| Formula | System | Theory | Remark | Result |
|---|---|---|---|---|
| p(2×2) asymmetric-dimer reconstruction of clean Si(100) | Hf atom (in Cl3Hf; bonded to 3 Cl, and to 2 Si of the surface) of the adsorbed product of the step HfCl4 → HfCl3* + Cl*, coverage 0.85 per nm² | HSE06 ΔSCF on r2SCAN+rVV10 geometries | not checked against measurements; the product may have lower forms; less sure, as electrons probably drifted into a level that the hole pulls down; less sure for a transition metal in a compound | core-level Hf 4f7/2 binding-energy shift (relative to Hf bonded to 4 Cl in gaseous HfCl4) -2.91 eV |
| a-InGaZnO (In:Ga:Zn = 10:1:1) | 14 O atoms (those within 4 Å of the defect) at an O vacancy holding one H (charge +1; as H on metal; the missing O was bonded to 3 In and 1 Zn; nearest metals In at 2.1 Å, In at 2.2 Å, Zn at 2.4 Å, In at 2.8 Å and In at 3.4 Å) | DFT (r2SCAN) | not checked against measurements; a learned potential made the glass; without the cell's charged background, about 0.2 eV higher per unit of positive charge | mean initial-state O 1s binding-energy shift (relative to the same atoms without the defect) 0.08 eV |